First-principles data

With PBEsol ΔSCF on HSE06 geometries, we obtain for a Si atom (bonded to 4 Si at 2.35 to 2.48 Å; 2.2 Å from the defect's centre; 7.6 Å into the Si from the interface) at a Si vacancy (charge -1; spin moment 1 μB; 8.8 Å into the Si from the interface) in a stack of SiO2 on Si(001) (model 3) (remark: atoms' shifts narrowly missed their lab check; one small model of the interface; atoms move off their sites; the frozen core made Si's shifts 12% too large in test molecules) a Si 2p initial-state shift referenced to the same atom without the defect of -0.28 eV and a ΔE_B^final(Si 2p), screening term only, vs. the same atom without the defect of -0.12 eV.
With PBEsol ΔSCF on HSE06 geometries, we obtain for a Si atom (bonded to 4 C at 1.81 to 1.92 Å; bonded to the added C; 3.0 Å into the 4H-SiC from the interface at the Si face (0001) of 4H-SiC) at interstitial C (charge -1; spin moment 1 μB; 3.1 Å into the 4H-SiC from the interface at the Si face (0001) of 4H-SiC) in a stack of SiO2 on polar 4H-SiC surfaces (remark: atoms' shifts narrowly missed their lab check; one small model of the interface; the frozen core made Si's shifts 12% too large in test molecules) a Si 2p initial-state shift referenced to the same atom without the defect of -0.45 eV and a ΔE_B^final(Si 2p), screening term only, vs. the same atom without the defect of -0.11 eV.